Computed values

DFT (r2SCAN) gives Ag4Zn intermetallic [Pnma] a magnetic moment per atom of 0.00 μ_B/atom.